We ran PBEsol on CuSn3 (C2/m) (at 4 GPa) and found that its density of states within about 0.2 eV of the Fermi level is 0.437 states/eV per atom. When RuAs4 (P2_1/c, no. 14) is calculated with PBE, the volume is 19 Å³/atom. When lead chloroplatinate (R-3m, no. 166) is calculated with SevenNet-l3i5 (machine-learned potential) (remark: doubtful: it relaxed to a cell whose proportions differ from the given one's by over 8%), the bulk modulus is 15 GPa. We ran HSE06 on matlockite-type calcium hydride bromide (under biaxial strain of +2% in the (001) plane, other dimensions fixed) and found that its theoretical band gap is 5.0 eV. We ran PBE+D3(BJ) on Ga2CdSb2 (Cmmm, no. 65) (lattice fixed to that of CdGa2Bi2) and found that its density of states within about 0.2 eV of the Fermi level is 0.515 states/eV per atom. When V5Ge3 (I4/mcm) is calculated with PW91, the theoretical band gap is 0.0 eV. As measured, it has a band gap of 0 eV (metallic, no gap). We ran LDA on Ni4PtCo5 (P3m1, no. 156) (remark: doubtful: it includes the strain energy of another functional's geometry) and found that its formation energy is 0.1 eV/atom. When Ta2Ni2Mn2O9 (P-3c1, no. 165) is calculated with PBE+U, the largest spin moment on one atom is 4.580 μB.